{"compound": "an O vacancy with added F near the interface of monoclinic HfO2(001) on amorphous SiO2", "system": "0.5 Å into the monoclinic HfO2 from interface 2", "method": "TASK", "remark": "one site in one model; a metastable level in HSE06; the same calculation in HSE06 missed its lab check", "transition level above valence band of monoclinic HfO2 (+1/0) [eV]": 3.72}